Computed values

We ran binary-encounter-Bethe (BEB) theory on Hartree-Fock orbitals with an ωB97M-V threshold on gaseous AcOnBu (name: butyl acetate) (remark: not checked against measurements) and found that its k_ion (Maxwellian electrons, k_BT = 2 eV) is 1.7e-16 m³/s, its k_ion (Maxwellian electrons, k_BT = 3 eV) is 1.8e-15 m³/s, its k_ion (Maxwellian electrons, k_BT = 5 eV) is 1.5e-14 m³/s and its k_ion (Maxwellian electrons, k_BT = 10 eV) is 9.7e-14 m³/s.